Computed values

## [Ti(C6H6O7)(OH)(H2O)2]+ in water, distorted octahedral, singlet, ligand bound by 1 alcohol O and 2 carboxyl O, protonated at carboxyl O ×2; ligand, in any protonation state: citrate
ωB97M-V/SMD//B3LYP-D4 with no outer waters results
Ti–O Wiberg bond order to the ligand's alcohol group: 1.03
min. WBI, Ti–O(ligand carboxyl): 0.27
WBI_max for Ti–O(carboxyl): 0.59
WBI of the Ti–O(hydroxide) bond: 1.15
smallest Wiberg bond order among the Ti–OH2 bonds: 0.34
greatest Ti–O_w Wiberg index among the water ligands: 0.38